compound; symmetry; theory; V/N [Å³ per atom]
monoclinic K2La2PaSe6; C2/m, monoclinic; r2SCAN+rVV10; 34
orthorhombic Si(NH3)2F4·2NH3; Cmce, orthorhombic; r2SCAN+rVV10; 9